Simulation summary

Task: estimate the r²SCAN result for Ir1 O6 Rb1 W1 in #74.
Answer: electronic density of states N(EF) with SO coupling 0.15 per eV per atom and atomization energy per atom with SOC 5.27 eV atom⁻¹

Q: What does r²SCAN give for D019 yttrium trialuminide?
A: The reflection dip wavelength λ_dip is 720 nm and the reflectivity at the bottom of the spectral dip is 55 %.